Formula & Symmetry & System & Functional & Remark & Result & lab value \\
\hline
BeCd3O4 & P3m1 & - & PBEsol & - & volumetric mass density 6.204 g/cm³; mean nearest-neighbour (NN) spacing 1.967 Å; lattice parameter a 3.318 Å; cell parameter along the c axis 11.52 Å; average distance from the Cd site to its 4 nearest neighbors 2.164 Å & - \\
K$_8$SeO$_3$ & Pm$\bar{3}$m, cubic & - & PBE+D3(BJ) & - & average volume per atom 25.2 Å³ per atom & - \\
RuCo$_3$Si$_8$ & R$\bar{3}$m, rhombohedral & uniaxial [1$\bar{1}$00] strain of +1.2% & PET-OMat-S (machine-learned potential) & - & average volume per atom 13.5 Å³ per atom & - \\
CuBiO$_2$ & Immm, orthorhombic & (010) plane strained biaxially by -0.75% & PBEsol & - & directional harmonic mean hole mass ⟨1/m$_h$*⟩⁻¹ 1.288 m0; ΔE vs. the undeformed cell 1.262 meV per atom; average in-plane stress (σ$_{xx}$ + σ$_{yy}$)/2 (tensile > 0) -1.410 GPa & - \\
PbGe$_2$SiO$_8$ & Cmmm, orthorhombic & - & PBE & doubtful: it includes the strain energy of another functional's geometry & E$_{form}$ -1.54 eV per atom & - \\
Mo$_2$S$_2$SeTe & P3m1, trigonal & (0001) plane strained biaxially by -0.5% & PBE+rVV10L & - & theoretical lowest direct bandgap 1.262 eV & - \\
HfZr$_2$N$_3$ & P2/m, monoclinic & +1.5% biaxial (001) strain at constant perpendicular cell length & PBE & - & D(E) averaged from about 0.4 eV below to about 0.4 eV above E$_F$ 0.337 states/eV per atom; ΔE vs. the undeformed cell 9.547 meV per atom; average in-plane stress (σ$_{xx}$ + σ$_{yy}$)/2 (tensile > 0) 8.158 GPa & - \\
FeSi & Fm-3m & - & TPSS & not the ground state; doubtful: it includes the strain energy of another functional's geometry & energy relative to the P213 phase 810.2 meV per atom & - \\
Cu$_2$BiGaO$_4$ & P$\bar{3}$m1, trigonal & - & MACE-MPA-0 (machine-learned potential) & without LO-TO splitting & maximum zone-center phonon frequency (no LO-TO splitting) 628 cm⁻¹ & - \\
Ga$_2$Al$_4$As$_3$Sb$_3$ & Cm, monoclinic & +1.5% biaxial (100) strain at constant perpendicular cell length & PBEsol & - & ΔE vs. the undeformed cell 4.662 meV per atom; average in-plane stress (σ$_{xx}$ + σ$_{yy}$)/2 (tensile > 0) 1.926 GPa & - \\
AuGaS$_2$ & P$\bar{6}$m2, hexagonal & - & PBE+D3(BJ) & - & volumetric mass density 5.934 g/cm³; mean nearest-neighbour (NN) spacing 2.357 Å; lattice parameter a 3.820 Å; cell parameter along the c axis 14.65 Å; average distance from the Au site to its 4 nearest neighbors 2.456 Å & - \\
Janus SnSSe & - & - & LDA & - & elastic constant C$_{33}$ 38.23 GPa; elastic constant C$_{44}$ 13.49 GPa & - \\
Y$_2$ZrNb & Pmm2, orthorhombic & - & LDA & - & D(E) averaged from about 0.2 eV below to about 0.2 eV above E$_F$ 1.201 states/eV per atom; avg. Fermi velocity v$_F$ 2.496 10⁵ m/s & - \\
Ge$_2$SbInTe$_5$ & P3m1, trigonal & - & HSEsol & - & theoretical lowest direct bandgap 0.873 eV & - \\
ScAlN2 & Cm & +3% uniaxial strain along [001] & PBE & - & ΔE vs. the undeformed cell 2.571 meV per atom; uniaxial stress (+ tensile, − compressive) 2.542 GPa & - \\
SiWO5 & I4mm & - & PBE & - & average volume per atom 15.1 Å³ per atom & - \\
RbNaO$_8$I$_2$ & R3m, rhombohedral & - & MACE-MPA-0+D3(BJ) (machine-learned potential) & doubtful: it relaxed to a cell whose proportions differ from the given one's by over 8%; without LO-TO splitting & maximum zone-center phonon frequency (no LO-TO splitting) 835 cm⁻¹ & - \\
ordered W$_{0.5}$Mo$_{0.5}$Se$_2$ & P$\bar{6}$m2, hexagonal & (0001) plane strained biaxially by +4.5% & PET-OMat-S+D3(BJ) (machine-learned potential) & - & ΔE vs. the undeformed cell 51.15 meV per atom; average in-plane stress (σ$_{xx}$ + σ$_{yy}$)/2 (tensile > 0) 8.641 GPa & - \\
MnBiSbTe$_4$ & - & nanosheet & LDA & - & maximum spin magnetic moment on a single atom 4.037 μB & - \\
Mg$_2$Cd$_2$ZnHgTe$_6$ & P1, triclinic & - & r2SCAN+D4 & doubtful: it includes the strain energy of another functional's geometry & relative energy taking the C2 atomic ordering with 50% unlike-species pairs as zero 0.330 meV per atom & - \\
HfSe2 & Fm-3m & - & LDA & - & E$_{form}$ -0.97 eV per atom & - \\
Li$_2$TaNbO$_6$ & R3, rhombohedral & (0001) plane strained biaxially by +3% & PET-MAD-S 1.6 (machine-learned potential) & - & ΔE vs. the undeformed cell 19.75 meV per atom; average in-plane stress (σ$_{xx}$ + σ$_{yy}$)/2 (tensile > 0) 9.168 GPa & - \\
Sn2S3Se & P3m1 & +3% biaxial strain in the (11-20) plane & PW91 & - & theoretical E$_g$ 0.48 eV & - \\
BiSbO$_4$ (bismuth antimonate) & Cmmm, orthorhombic & - & HSE06@PBE & - & theoretical lowest direct bandgap 3.186 eV & - \\
La4LiGaO8 & C2/m & - & PBE & - & theoretical lowest direct bandgap 2.795 eV & - \\
α-magnesium & - & -3.6% biaxial (11$\bar{2}$0) strain at constant perpendicular cell length & PBEsol & without LO-TO splitting & maximum zone-center phonon frequency (no LO-TO splitting) 291 cm⁻¹ & unstrained Mg (hcp, P63/mmc): highest zone-centre phonon = 7.23 THz (290 K, Γ3+ mode, from force-constant fit to measured phonon data) \\
ordered Ge$_{0.25}$Si$_{0.75}$ & Pm, monoclinic & (001) plane strained biaxially by -4.5% & PBE & doubtful & ΔE vs. the undeformed cell 57.47 meV per atom & - \\
Ru$_2$P$_3$ & P6$_3$/mmc, hexagonal & - & PBE & - & D(E) averaged from about 0.2 eV below to about 0.2 eV above E$_F$ 0.679 states/eV per atom & - \\
Fe$_2$Co$_3$Au$_3$ & P$\bar{4}$m2, tetragonal & - & revTPSS & - & D(E) averaged from about 0.2 eV below to about 0.2 eV above E$_F$ 0.750 states/eV per atom; spin polarisation near the Fermi level -61.27 %; maximum spin magnetic moment on a single atom 3.040 μB & - \\
AlBN$_2$ & P$\bar{6}$m2, hexagonal & under 4 GPa & rVV10 & - & volume change -9.886 % & - \\
fluorite cerium dioxide & - & (111) plane strained biaxially by -1% & PBEsol & - & ε(0) 27.3 & unstrained CeO2 (Fm-3m): static permittivity = 21.2 (293 K, at 0.5 to 1.5 MHz) \\
Pb$_2$ZrTiO$_6$ (PZT 50/50) & P4mm, tetragonal & uniaxial [001] strain of -1% & CHGNet 0.3.0+D3(BJ) (machine-learned potential) & - & average volume per atom 13.8 Å³ per atom & - \\